Crystal  Space group  Method  Atomic volume [Å³ per atom]
Ti2IrPtNi2Zn2  P-4m2, tetragonal  PET-OMat-S (machine-learned potential)  13.9